DFT results

r2SCAN run on Mg6SSe5 in C2/m (remark: doubtful) finished: electron effective mass = 0.31 m_e